First-principles data

formula, space group, case, method, remark, result
Cs2B4O5(OH)4·H2O, P-1, -, r2SCAN, -, mean Cs Bader volume 35.2 Å^3; mean H Bader volume 1.9 Å^3; mean B Bader volume 1.4 Å^3; mean O Bader volume 16.8 Å^3
YPdIn, P-62m, -, r2SCAN, -, stiffness matrix element C11 134 GPa; stiffness matrix element C12 75.6 GPa; stiffness matrix element C13 85.8 GPa; stiffness matrix element C33 98.6 GPa; stiffness matrix element C44 43.9 GPa
SrIn2TiF8, P2/m, -, r2SCAN+U+rVV10, -, average QTAIM charge of Sr 1.74 e; average QTAIM charge of In 0.95 e; average QTAIM charge of Ti 2.57 e; average QTAIM charge of F -0.78 e
NaTlPu2Cl8, P2/m, -, r2SCAN+U, -, Tl 6s orbital occupancy per atom 2.0; occupied Tl 6s band center relative to the valence band maximum -3.16 eV; Tl 6p orbital occupancy per atom 0.7; Pu 6d orbital occupancy per atom 1.7; Pu 5f orbital occupancy per atom 5.2; occupied Pu 5f band center relative to the valence band maximum -0.49 eV
WGa12Al6, R-3, -, r2SCAN, -, CIE L* 87; CIELAB a* 1; b* coordinate in CIELAB colour space 0.00; C* value in CIELAB color space 1
MnAl2TiO6, R3, -, r2SCAN+U, -, O 2p orbital occupancy per atom 5.1; occupied O 2p band center relative to the valence band maximum -3.90 eV
BaIr4Se8, C2/m, 193Ir Mössbauer spectrum, r2SCAN, -, average Mössbauer isomer shift (IS) referenced to iridium metal -0.72 mm/s
In5Sn4Bi2, C2/m, -, r2SCAN, -, N(EF) including spin-orbit coupling 0.45 per eV per atom
Ta6MnFe5, Immm, -, r2SCAN, -, Ta 5d orbital occupancy per atom 4.0; centroid of the occupied Ta 5d PDOS (EF = 0) -2.82 eV; Mn 3d orbital occupancy per atom 6.0; centroid of the occupied Mn 3d PDOS (EF = 0) -1.92 eV; Fe 3d orbital occupancy per atom 6.8; centroid of the occupied Fe 3d PDOS (EF = 0) -2.17 eV
Mg12In5Ga2, C2/m, -, r2SCAN, -, first-neighbor distance r(Mg–Ga) 2.85 angstrom; first-neighbor distance r(Mg–In) 2.94 angstrom
YbNi4Au, F-43m, -, r2SCAN, -, 450 nm reflectance 60 %; 550 nm reflectance 64 %; 633 nm reflectance 65 %; 650 nm reflectance 66 %
VMn2B4, Immm, -, r2SCAN, "metallic, and in good metals electrons carry most of the heat", B/G 1.16; compressional wave velocity 9.63 km/s; transverse sound velocity 6.10 km/s; Debye-averaged speed of sound 6.71 km/s; ΘD 994 K; amorphous limit of the lattice thermal conductivity 3.0 W m-1 K-1